Calculated properties

A neutral zirconium monovacancy in zirconium triselenide (ZrSe₃) (space group P2₁/m, monoclinic) (32-atom host supercell) was studied in DFT (LDA), where its DOS near E_F (about ±0.4 eV) equals 0.329 states/eV per atom.
Sr₂Pd₂In (space group C2/c, monoclinic) was studied in DFT (r2SCAN), where its DOS near E_F (about ±0.4 eV) equals 0.436 states/eV per atom.
Within DFT-PBEsol, shandite-type Ni₃Sn₂S₂ (space group R-3m, rhombohedral) (remark: doubtful) is found to have a DOS near E_F (about ±0.4 eV) of 0.477 states/eV per atom.
Within r²SCAN+rVV10, a tungsten-for-molybdenum substitution (site 2 of 2) in Hf₂Nb₂Mo₂C₅ (space group Cm, monoclinic) (25% W-doped) is found to have a DOS near E_F (about ±0.4 eV) of 0.331 states/eV per atom.
Within DFT-PBEsol, silver subfluoride (Ag₂F) (remark: doubtful) is found to have a DOS near E_F (about ±0.4 eV) of 0.125 states/eV per atom.
Li₃TlSe₃ (space group Pm-3m, cubic) was studied in revPBE (remark: doubtful), where its DOS near E_F (about ±0.4 eV) equals 0.275 states/eV per atom.
Within rev-vdW-DF2, a copper-for-nickel substitution (site 1 of 3) in CoNi₃Si₄ (space group Pm, monoclinic) (1 of 12 replaced) is found to have a DOS near E_F (about ±0.4 eV) of 0.286 states/eV per atom.
TiZr₂NbO₈ (space group Pmmm, orthorhombic) was studied in revPBE (remark: doubtful), where its DOS near E_F (about ±0.4 eV) equals 0.289 states/eV per atom and its degree of spin polarisation around E_F equals 41.74 %.
A lead-for-indium substitution (site 3 of 3) in In₇Bi (space group P-6m2, hexagonal) (14.3% Pb-doped) was studied in LAK (remark: doubtful: the k-mesh, or the interpolation on it, may be too coarse), where its DOS near E_F (about ±0.4 eV) equals 0.475 states/eV per atom.
CrSi2-type niobium digermanide was studied in DFT (r2SCAN), where its DOS near E_F (about ±0.4 eV) equals 0.336 states/eV per atom.
Neutral aluminum on the molybdenum site (site 2 of 3) in TiMo₃Al₂C₂ (space group P3m1, trigonal) (32-atom host supercell) was studied in DFT-PBEsol, where its DOS near E_F (about ±0.4 eV) equals 0.471 states/eV per atom.
NbMoN₂ (space group Pmm2, orthorhombic) was studied in LDA (VWN), where its DOS near E_F (about ±0.4 eV) equals 0.398 states/eV per atom.
Within DFT (r2SCAN), Mg₆AgIn (space group P4/mmm, tetragonal) is found to have a DOS near E_F (about ±0.4 eV) of 0.370 states/eV per atom.
Within DFT-PBEsol, a manganese-for-hafnium substitution in cubic Laves phase HfZn₂ (1 of 8 replaced) (remark: doubtful) is found to have a DOS near E_F (about ±0.4 eV) of 0.770 states/eV per atom.
Within DFT-PBEsol, a germanium-for-aluminum substitution (next to 8 Al and 4 Ga) in GaAl (space group Pm, monoclinic) (1 of 16 replaced) (remark: doubtful) is found to have a DOS near E_F (about ±0.4 eV) of 0.326 states/eV per atom.
chromium niobate (CrNbO₄) (space group I-4m2, tetragonal) was studied in DFT-PBEsol, where its DOS near E_F (about ±0.4 eV) equals 0.189 states/eV per atom, its degree of spin polarisation around E_F equals 80.07 % and its maximum site-projected spin moment equals 2.712 μB.